Computed values

| Crystal | Symmetry | Theory | Result |
|---|---|---|---|
| monoclinic Pt₂Br₅ClI₂ | Cm | HSE06+D3(BJ) | electron effective mass 0.40 electron masses |
| tetragonal RhNi₂Co₃ | P4/mmm | MACE-MPA-0 (machine-learned potential) | volume 11.6 Å³ per atom |
| PtPdAgGa | P4mm | PET-OMat-S (machine-learned potential) | elastic constant C44 56.43 GPa; Poisson's ratio (Hill average) 0.351; longitudinal speed of sound in a polycrystal 3.989 km/s; transverse speed of sound in a polycrystal 1.913 km/s; elastic Debye temperature 255.6 K |
| orthorhombic CuC₄N₃ | Ima2 | HSE06+D3 | calculated band gap 4.15 eV |
| rhombohedral ordered Si₀.₅Ge₀.₃Sn₀.₂ | R3m | DFT (PBEsol) | elastic constant C33 149.1 GPa; elastic constant C44 39.21 GPa; Poisson's ratio (Hill average) 0.256; Vickers hardness (empirical estimate) 6.100 GPa; longitudinal speed of sound in a polycrystal 5.405 km/s; transverse speed of sound in a polycrystal 3.095 km/s |
| tetragonal PtZn₂Al | P4/mmm | HSE06 hybrid DFT | calculated band gap 0.00 eV |
| orthorhombic ordered In₀.₂₅Ga₀.₇₅As | Pmm2 | PET-OMat-S (machine-learned potential) | volume 25.2 Å³ per atom |
| Al3InAsSb3 | Cm | r2SCAN meta-GGA | electron effective mass 0.16 electron masses |